Calculated properties

[PBE+D3(BJ)] CuGaO2 (space group I4mm), at 4 GPa (remark: doubtful: the average over energy may be far from the value at the Fermi level itself, and can even change the other way): N(E) within ~0.2 eV of EF = 0.417 states/eV per atom
[PBEsol] Pb2BiTaO6 (space group Amm2, No. 38), (001) biaxial strain, ε = +0.5%: me* = 0.52 mₑ